[PBEsol] PbCd4Se5 (space group I4/mmm, no. 139): mean atomic volume = 23.6 Å³/atom
[r2SCAN] B5AlP5As (space group P3m1), -1.5% uniaxial strain along [11-20]: calculated electronic band gap = 0.00 eV
[LDA] CoCuP (space group F-43m): ΔEf = -0.30 eV atom⁻¹
[SevenNet-0 (machine-learned potential)] rhombohedral LaNiO3, -1.2% axial strain in the [1-100] direction (remark: doubtful: the cells may differ in a second way, such as a distortion that only some of them made, so their differences needn't come from the stated change): strain energy = 0.695 meV/atom, uniaxial stress σ (positive in tension) = 1.544 GPa
[PBEsol] SnCd5SeTe5 (space group Pm, no. 6): mean atomic volume = 30.5 Å³/atom
[HSE03] CoNi5 (space group P4/mmm, no. 123): magnetic moment = 0.99 Bohr magnetons per atom
[PBEsol] Ru3PtPdNi7 (space group Fmmm, no. 69), in the Fe3PtPdNi7 lattice: calculated electronic band gap = 0.00 eV
[DD-RSH-CAM] Cs2NaGaBr6 (space group Fm-3m): calculated smallest direct gap = 4.051 eV
[HSE06] Sc2AuTl (space group P4/mmm, no. 123) (remark: without LO-TO splitting): highest Γ-point phonon frequency = 221 cm^-1
[PBEsol] BaFeS2O8 (space group P-3m1, no. 164), -0.75% axial strain in the [0001] direction: calculated electronic band gap = 0.00 eV
[HSE06] Ni2CuIn (space group P4/mmm, no. 123) (remark: doubtful): ⟨vF⟩ = 6.686 10⁵ m/s
[MACE-MPA-0 (machine-learned potential)] Ca2Pd3AgSn4 (space group P-4m2, no. 115): c44 = 7.92 GPa, ν_VRH = 0.424, isotropic aggregate VP = 3.383 km s⁻¹, S-wave velocity of the polycrystalline material = 1.228 km s⁻¹, Debye temperature derived from elastic moduli = 145.1 K
[r2SCAN] AgCuHgGeSe4 (space group Ama2, no. 40), +2.4% [100] uniaxial strain, lateral dimensions fixed: average nearest-neighbour interatomic distance = 2.463 angstrom, minimum first-shell coordination distance d_min of Hg = 2.593 angstrom, maximum distance from Hg to its first-shell neighbors = 2.743 angstrom
[r2SCAN+D4] C6H6In2I2Se4 (space group P-1), at 1 GPa: mean atomic volume = 18.1 Å³/atom
[PBEsol] Zn3SeTe2 (space group I-4m2, no. 119) (remark: doubtful): static k value = 11.5
[HISS] UGeSe (space group I4/mmm, no. 139), +1.5% [001] uniaxial strain, lateral dimensions fixed: magnetic moment = 0.81 Bohr magnetons per atom
[AM05] CrV2MoO6 (space group R3, no. 146), biaxial ε∥ = -2.4%, (0001) plane: magnetic moment = 0.06 Bohr magnetons per atom
[r2SCAN] Zr3Pt2Si4 (space group C2/m, no. 12), biaxial ε∥ = -0.75%, (010) plane: maximum distance from Pt to its first-shell neighbors = 2.596 angstrom, strain component in the direction normal to (010) = 0.739 %
[r2SCAN] Sr2UCdO6 (space group Fm-3m, no. 225): ΔEf = -2.84 eV atom⁻¹
[r2SCAN] Cu4Cd2HfSnS8 (space group Amm2), -0.8% uniaxial strain along [100]: strain energy = 0.332 meV/atom, uniaxial stress σ (positive in tension) = -0.566 GPa
[HSE06] CsNaBi2Ti4O12 (space group Amm2, no. 38), biaxial ε∥ = -0.5%, (001) plane: lattice parameter along the a axis = 7.574 angstrom, cell parameter along the b axis = 7.500 angstrom, c-axis lattice parameter = 9.910 angstrom, mass density = 5.648 g/cc, average nearest-neighbour interatomic distance = 1.958 angstrom, minimum first-shell coordination distance d_min of Na = 2.453 angstrom
[PBEsol] Ru3PtAl4 (space group R-3m), -1.5% biaxial strain in the (0001) plane: mean atomic volume = 13.0 Å³/atom
[HSE06] Y4Cu4Se3STe4 (space group Pm): calculated electronic band gap = 1.98 eV
[r2SCAN] HfTiNi2Cu2In2 (space group I-4, no. 82): mass density = 9.308 g/cc, average nearest-neighbour interatomic distance = 2.596 angstrom, lattice parameter along the a axis = 6.312 angstrom, c-axis lattice parameter = 12.55 angstrom